Computed values

[r2SCAN molecular dynamics] rearranged form of amorphous Al2O3 with F, then modified (O replaced by 2 F: 5.4 per nm²), recoil ejection of AlF from the surface, AlF (bridging ligands included) kicked normal to and out of the surface, 1 Al-O, 3 Al-F and 1 F-Al bonds to the surface, Al lying 2.14 Å below the top atom, 1.11 nm² lateral cell, 0 K (remark: not checked against measurements; a learned potential made the glass): estimated residual outward kinetic energy of AlF3 after escape, for a recoil energy of 13.33 eV = 0.45 eV, estimated residual outward kinetic energy of AlF3 after escape, for a recoil energy of 14.06 eV = 0.99 eV, estimated residual outward kinetic energy of AlF3 after escape, for a recoil energy of 15.73 eV = 2.36 eV, estimated residual outward kinetic energy of AlF3 after escape, for a recoil energy of 19.62 eV = 4.89 eV